barium neptunium sulfide Ba₄NpS₆ in R3̄c
functional: r²SCAN+rVV10
magnetic moment: 0.3 μ_B/atom